Calculated properties

* Ba$_4$Pd$_2$Au [No. 122]: r2SCAN mean atoms-in-molecules (AIM) basin volume for Ba 30.3 Å^3, mean atoms-in-molecules (AIM) basin volume for Pd 39.9 Å^3, mean atoms-in-molecules (AIM) basin volume for Au 41.4 Å^3
* Li8Mn2Pa2O11 [P1]: r²SCAN+U volume 11 Å3/atom